## K2PdF4 (C2/m)
r2SCAN results
minimum Pd–F interatomic distance: 1.97 angstrom
minimum K–F interatomic distance: 2.67 angstrom

## triclinic YBi$_{7}$Ti$_{6}$O$_{24}$ (P1)
r2SCAN results
minimum Ti–O interatomic distance: 1.73 angstrom
minimum Bi–O interatomic distance: 2.19 angstrom
minimum Y–O interatomic distance: 2.29 angstrom

## monoclinic SrAlOsO$_{5}$ (C2/c)
r2SCAN results
minimum Al–O interatomic distance: 1.77 angstrom
minimum Os–O interatomic distance: 1.89 angstrom
minimum Sr–O interatomic distance: 2.51 angstrom

## Rb2GeO2S (P-1)
r2SCAN results
minimum Ge–O interatomic distance: 1.71 angstrom
minimum Ge–S interatomic distance: 2.15 angstrom
minimum Rb–O interatomic distance: 2.84 angstrom

## triclinic C$_{20}$H$_{17}$N$_{3}$O$_{3}$ (P1)
r2SCAN+rVV10 results
minimum H–N interatomic distance: 1.06 angstrom
minimum C–H interatomic distance: 1.08 angstrom
minimum O–N interatomic distance: 1.24 angstrom
minimum C–N interatomic distance: 1.34 angstrom
nearest-neighbour C–C distance: 1.39 angstrom

## orthorhombic Ba$_{2}$AgSn$_{3}$ (Fmmm)
r2SCAN results
minimum Ag–Sn interatomic distance: 2.72 angstrom
minimum Ba–Sn interatomic distance: 3.75 angstrom

## CeEuNi2Sn4 (Amm2)
r2SCAN results
minimum Ni–Sn interatomic distance: 2.46 angstrom
minimum Eu–Sn interatomic distance: 3.38 angstrom
minimum Ce–Sn interatomic distance: 3.39 angstrom

## triclinic C$_{15}$H$_{10}$Cl$_{2}$N$_{4}$O$_{2}$ (P$\bar{1}$)
r2SCAN+rVV10 results
minimum C–H interatomic distance: 1.08 angstrom
minimum C–N interatomic distance: 1.32 angstrom
minimum C–O interatomic distance: 1.35 angstrom
nearest-neighbour C–C distance: 1.38 angstrom
minimum C–Cl interatomic distance: 1.74 angstrom